N_O in amorphous In-Zn oxide (In:Zn = 1:1) (oxygen position formerly bound to zinc at 1.92, 1.96 and 2.04 Å and indium at 2.21 Å, Fermi level at the bottom of the conduction band, relative to half a molecule each of N<sub>2</sub> and O<sub>2</sub>) was studied in r2SCAN (remark: a learned potential made the glass; not checked against measurements, and a related check on crystals missed; one site in one model; in a larger cell the conduction band may take its electrons), where its charged-state formation energy (q = -1) equals 4.46 eV.
Within r²SCAN+rVV10//rev-vdW-DF2, cyclo[CH(O)CH<sub>2</sub>CH<sub>2</sub>CHCHCH<sub>2</sub>CH<sub>2</sub>CH]* + * → cyclo[CCH<sub>2</sub>CH<sub>2</sub>CH(O)CHCH<sub>2</sub>CH<sub>2</sub>CH]* + H* over Rh(211) (remark: the same calculation in rev-vdW-DF2 missed its lab check; the slab's lower magnetic state isn't used) is found to have a barrier height from the adsorbed reactant to the transition state of 0.45 eV.
An N atom (bonded to 2 H and N, and to Ga of the surface; donating 2 H bonds to O) of intact adsorbed N2H4 on amorphous InGaZnO4 with 6.9 OH per nm² (coverage 0.86 per nm²) was studied in PBEsol ΔSCF on r²SCAN+rVV10 geometries (remark: its lab check passed, but had no case like this; one small patch, and a learned potential made the glass; the surface is metastable, as it has a lower form), where its N 1s BE (vs. E<sub>vac</sub> of the adsorbate-free surface, one-point calibration to experiment) equals 405.05 eV.
Within ωB97M-V/SMD//B3LYP-D4, the second transition state for hydrolysis of the Si–Ge bond in the SiGe cluster model Si(GeH<sub>3</sub>)<sub>2</sub>F-GeH<sub>3</sub> in water (3 further explicit waters, in pure water, associative path; at this point: Si-Ge breaks) is found to have a WBI of the Si–Ge bond to the leaving group of 0.10, a central Si atomic charge (IAO) of 1.15 e and a charge of the departing Ge atom in the intrinsic atomic orbital basis of -0.37 e.
Within PBEsol, W<sub>Mo</sub>-O<sub>S</sub> in molybdenite (MoS<sub>2</sub>) (P6<sub>3</sub>/mmc) (2H phase, experimental lattice parameters, 0 charge state, Cs symmetry) is found to have a d(O–W) at the defect of 2.039 Å.
the gas-phase formation of BCl(CH<sub>3</sub>)<sub>2</sub> and CH<sub>4</sub> from B(CH<sub>3</sub>)<sub>3</sub> and HCl by protonolysis was studied in transition-state theory with Eckart tunneling on PBE0-D3(BJ)//ωB97X-D3(BJ) (remark: the same calculation in ωB97M-V missed its lab check on rates), where its log10 rate constant (cm3 molecule-1 s-1, 100 °C, high-P limit) equals -22.3, its log10 rate constant (cm3 molecule-1 s-1, 200 °C, high-P limit) equals -20.4, its log10 rate constant (cm3 molecule-1 s-1, 300 °C, high-P limit) equals -19.1 and its log10 rate constant (cm3 molecule-1 s-1, 400 °C, high-P limit) equals -18.1.
the gas-phase reaction In(NH2)2(NMe2) → In(NH2)(NMe2) + NH2 was studied in r²SCAN-D4//PBE0-D3(BJ) (remark: not checked against measurements), where its bond dissociation enthalpy at 298 K equals 263.3 kJ/mol.
Within BEEF-vdW on rescaled rev-vdW-DF2 geometries, Pt in place of one Si atom in the top plane of the Si-terminated MnP-type RhSi(011) surface (axes b < a < c) (remark: the same calculation in rev-vdW-DF2 missed its lab check on pure metals) is found to have a Pt-for-Si substitution energy vs. solid platinum and silicon of 1.72 eV and a segregation energy relative to the equivalent site 4.2 Å below the surface (negative if this site is favored) of -1.18 eV.
Within PBEsol ΔSCF on HSE06 geometries, a C atom (bonded to 1 H at 1.10 Å and 3 Si at 1.92 to 1.96 Å; bonded to the added H; 3.9 Å into the 4H-SiC from the interface at the Si face (0001) of 4H-SiC) at interstitial H (charge +1; 4.5 Å into the 4H-SiC from the interface at the Si face (0001) of 4H-SiC) in a stack of nitrided SiO<sub>2</sub> on the (0001) and (000-1) faces of 4H-SiC (remark: atoms' shifts narrowly missed their lab check; one small model of the interface) is found to have an E<sub>B</sub>(C 1s, with defect) − E<sub>B</sub>(C 1s, same atom without defect) of 1.63 eV, an initial-state term of ΔE<sub>B</sub>(C 1s) relative to the same atom in the defect-free model of 1.64 eV and a screening part of the defect-induced C 1s core-level shift (same atom, with vs. without the defect) of -0.01 eV.
An O atom (bonded to O of the surface; accepting 2 H bonds from O) of adsorbed atomic O on 4H-SiC(0001), with one OH on each top Si atom (coverage 1.02 per nm²) was studied in r²SCAN on r²SCAN+rVV10 geometries (remark: an idealized termination; at best metastable, as a reacted form is lower), where its initial-state Bader charge of O (no core hole) equals -0.51 e.
Within CCSD(T)//PBE0-D3(BJ), the gas-phase reaction ZnCl(NEt2) → ZnHCl + EtN=CHMe (remark: not checked against measurements) is found to have a ΔH<sub>rxn</sub> at 298 K of 96.3 kJ/mol.
The reaction HfCp(NMe2)3 → C11H22HfN3* + H* (by C-H scission; HfCp(NMe2)3 = (cyclopentadienyl)tris(dimethylamido)hafnium) at a full inhibitor layer of CF3COOH (bound by CF3COOH → C2OF3* + O* + ½ H2; 3.4 per nm²), less one molecule per cell, on pristine W(110) (supercell area of 1.48 nm²) was studied in rev-vdW-DF2//r²SCAN+rVV10 (remark: not checked against measurements; a product has no bond to the surface, and might desorb), where its reaction energy before product desorption, relative to the separated reactants equals -1.70 eV.
Within transition-state theory on r²SCAN+rVV10, the reaction Hf-O + H2O → Hf-OH + H-O of one molecule with one Hf-O bond in amorphous HfAl<sub>2</sub>O<sub>5</sub> network (for one 2 Å bond chosen as representative, with 7 O around the Hf under attack and 1 Al plus 2 Hf around the leaving O, at 103° and 121° to the bond) (remark: not checked against measurements; a learned potential made the glass; other bonds change too; may be several orders of magnitude too high; the search is unsure in glasses with a metal; the attacked bond doesn't fully break; no tunnelling or back reaction) is found to have a log10 of the first-order rate constant in s⁻¹ at 25 °C for a molecule adjacent to the bond of -5.4 and a log₁₀ k<sub>eff</sub> (effective rate per bond in s⁻¹, equilibrium with 1 bar gas, 25 °C) of -16.0.
a pair of neutral Br and Nb atoms in vacuum (lowest-lying electronic state obtained) was studied in scalar-relativistic r²SCAN, where its highest occupied molecular orbital energy at a separation of 2.2 Å equals -4.01 eV.
Manganese diffusing interstitially in monoclinic ordered Hf<sub>0.5</sub>Zr<sub>0.5</sub>O<sub>2</sub> (Pc) (an ordered alloy, path: the lowest for long-range travel along one line, charge 0) was studied in r2SCAN (remark: a change of spin could lower the barrier; a rival form or path lies close; the supercell may bias an open shell's anisotropy; not checked against measurements), where its minimum eigenvalue of ΔP<sub>ij</sub> = P<sub>ij</sub>(saddle) − ⟨P<sub>ij</sub>(ground state)⟩, averaged over orientations, P being the elastic dipole tensor (positive for expansion) equals -0.9 eV, its ΔP<sub>2</sub> (ΔP<sub>1</sub> ≤ ΔP<sub>2</sub> ≤ ΔP<sub>3</sub>), principal values of the saddle-point elastic dipole minus the orientation-averaged ground-state dipole, positive = expansive equals 5.4 eV and its highest principal value of the activation elastic dipole tensor (saddle point minus orientation-averaged ground state, positive for expansion) equals 14.9 eV.
Within r²SCAN-D4//ωB97X-D3(BJ), ion-pair production in the gas phase (e + SiCl<sub>2</sub>(NH<sub>2</sub>) → SiCl<sub>2</sub>⁺ + NH<sub>2</sub>⁻ + e) (remark: not checked against measurements) is found to have a thermochemical threshold at 0 K of 11.68 eV.
the reaction cyclo[C(CHC)CHCHCHCH]* + O* → cyclo[C(CHC)CCHCHCH]* + OH* on Ru(0001) was studied in harmonic transition-state theory on r²SCAN+rVV10//rev-vdW-DF2 (remark: the same calculation in rev-vdW-DF2 missed its lab check on barriers), where its log10 of the site-normalized forward rate constant in s⁻¹ at unit coverages, 200 °C equals -7.7, its log10 of the site-normalized forward rate constant in s⁻¹ at unit coverages, 300 °C equals -4.1, its log10 of the site-normalized forward rate constant in s⁻¹ at unit coverages, 400 °C equals -1.6 and its log₁₀(k_−1/s⁻¹), reverse step, per site with θ = 1 for each reacting adsorbate, T = 300 °C equals 7.4.
H out-diffusion at the stepped Mo(321) surface (the most weakly bound atom of an adsorbed layer of 10.8 H atoms/nm² (6 per cell), with the others left on the surface, from its most stable site up to 2.15 Å deep to that on the surface, no tunneling) was studied in rev-vdW-DF2 + harmonic transition-state theory (remark: not checked against measurements; a lower route may have been missed), where its log₁₀[k(200 °C)/s⁻¹] equals 10.5, its log₁₀[k(300 °C)/s⁻¹] equals 11.0 and its log₁₀[k(400 °C)/s⁻¹] equals 11.3.
Within HSE06 ΔSCF on r²SCAN+rVV10 geometries, an O atom (in CH3O3S; bonded to S; one of 2 alike) of reacted MeSO3H (split into CH3O3S (on Si) and H (on O)) on surface of dried amorphous SiO<sub>2</sub>, with exposed Si atoms under strain and 1.4 free OH per square nanometre (surface coverage 0.69 nm⁻²) (remark: not checked against measurements; one small patch, and a learned potential made the glass; the surface is metastable, as it has a lower form; other products may be lower) is found to have an O 1s CLS w.r.t. the S-bound O site of gas-phase MsOH of -0.17 eV.
Within CCSD(T)//ωB97X-D3(BJ), the gas-phase dissociative electron attachment e⁻ + B(NH2) → B + NH2⁻ (remark: not checked against measurements) is found to have a thermochemical threshold at 0 K of 4.78 eV.
an excess Mg atom in non-crystalline W<sub>2</sub>C (initial guess: largest voids, structure relaxed, mean across sites) was studied in r2SCAN (remark: this method missed its lab check; a learned potential made the glass; single hops understate the barrier to diffusion), where its lowest single-hop migration barrier equals 2.94 eV and its insertion energy at the transition state of the easiest hop, with respect to bulk Mg equals 3.74 eV.
The reaction N-H* + WCl5 → N-WCl4* + HCl at a full inhibitor layer of acetic acid (bound by AcOH + NH2* → C2H3O2* + NH3; 4.3 per nm²) on amorphous Si<sub>3</sub>N<sub>4</sub> with surface densities of 4.3 NH<sub>2</sub> and 4.3 NH per nm² (supercell area of 1.16 nm²) was studied in rev-vdW-DF2//r²SCAN+rVV10 (remark: not checked against measurements; its edge-sharing tetrahedra may be unusually reactive; one patch of a glass that a learned potential made; the slab has a lower form), where its ΔE‡ relative to the separated reactants equals 0.89 eV, its activation energy from the adsorbed state equals 1.79 eV, its transition-state destabilization by the inhibitor (positive if raised), inhibited minus uninhibited surface at their respective best sites equals 2.19 eV, its reaction energy before product desorption, relative to the separated reactants equals -0.54 eV and its overall energy change of reaction from isolated reactants to isolated products equals 0.00 eV.
Within r2SCAN, Ti-substituted ZrO<sub>2</sub> (monoclinic, P21/c) with a Ti cation fraction of 6.25% (ε<sub>xx</sub> = ε<sub>yy</sub> = -1% referred to the polar phase's (111) plane, this phase's own lowest-energy orientation, one SQS realization, Zr<sub>30</sub>Ti<sub>2</sub>O<sub>64</sub>) (remark: not checked against measurements; the monoclinic phase is strongly distorted) is found to have a theoretical bandgap energy (counting any defect levels) of 3.8 eV.
Within binary-encounter-Bethe (BEB) theory on Hartree-Fock orbitals with an ωB97M-V threshold, gaseous SnMeBr (name: bromo(methyl)tin) (remark: not checked against measurements) is found to have a Maxwell-averaged electron ionisation rate coefficient ⟨σv⟩ at T<sub>e</sub> = 2 eV of 6.1e-16 m³/s, a Maxwell-averaged electron ionisation rate coefficient ⟨σv⟩ at T<sub>e</sub> = 3 eV of 4.1e-15 m³/s, a Maxwell-averaged electron ionisation rate coefficient ⟨σv⟩ at T<sub>e</sub> = 5 eV of 2.3e-14 m³/s and a Maxwell-averaged electron ionisation rate coefficient ⟨σv⟩ at T<sub>e</sub> = 10 eV of 9.9e-14 m³/s.